DFT results

- Tl2Ni3PtSe6 (P-3m1): r²SCAN mean electron effective mass 0.45 m_e
- GaCr3S5 (P1): r²SCAN mean electron effective mass 4.60 m_e